First-principles data

## symmetric Σ5 [001] tilt grain boundary on the (310) plane of CsCl-type NiAl containing Cl in place of Al, with 1.29 solute atoms per square nanometre
r²SCAN + Landauer transport results
remark: this method missed its lab check on pure metals' clean boundaries; may not be converged
change in specific resistance relative to the clean grain boundary: 0.188 fΩ m²
RA product: 0.763 fΩ m²
1 − T̄ (T̄ = mean electron transmission probability): 43.3 %
Landauer conductance per unit area: 0.5676 ×10¹⁵ S/m²

## H interstitial at a (113) twin boundary in C54-phase TiSi2, 2.79 solute atoms per square nanometre, a-axis shortest, c-axis longest
r²SCAN + Landauer transport results
remark: this method missed its lab check on pure metals' clean boundaries; may not be converged
change in specific resistance relative to the clean grain boundary: 0.21 fΩ m²
RA product: 1.88 fΩ m²
1 − T̄ (T̄ = mean electron transmission probability): 53.0 %
Landauer conductance per unit area: 0.2820 ×10¹⁵ S/m²

## interstitial O at the Σ3 (112)[1-10] symmetric tilt grain boundary in CsCl-type RuAl, 1.15 solute atoms per nm²
LAK + Landauer transport results
remark: the same calculation in r2SCAN missed its lab check on pure metals' clean boundaries
change in specific resistance relative to the clean grain boundary: 0.131 fΩ m²
RA product: 0.829 fΩ m²
1 − T̄ (T̄ = mean electron transmission probability): 53.0 %
Landauer conductance per unit area: 0.6400 ×10¹⁵ S/m²

## interstitially dissolved carbon at the asymmetric 86° boundary between (8 -9 1 5) and (4 -3 -1 -15) facing planes in hcp ruthenium, site 3 of 84, sorted from most to least stable with an ML potential, 0.97 solute atoms nm⁻²
r²SCAN + Landauer transport results
remark: this method missed its lab check on pure metals' clean boundaries
change in specific resistance relative to the clean grain boundary: -0.007 fΩ m²
RA product: 0.807 fΩ m²
1 − T̄ for electrons incident from the (8 -9 1 5) grain (T̄ = mean transmission probability): 54.0 %
1 − T̄ for electrons incident from the (4 -3 -1 -15) grain (T̄ = mean transmission probability): 59.9 %
Landauer conductance per unit area: 0.7061 ×10¹⁵ S/m²